Compound  Space group  Case  Theory  Remark  Top optical phonon [cm-1]
CuInSnTe3Se  P1  -  PBEsol  without LO-TO splitting  201
Zr3Sn  Pm-3m  -  SevenNet-l3i5 (machine-learned potential)  without LO-TO splitting  145
RaSr2Se3  P-3m1  -1% biaxial strain in the (11-20) plane  PBEsol  without LO-TO splitting  178
In3BAsSb3  R3m  -  r2SCAN  without LO-TO splitting  528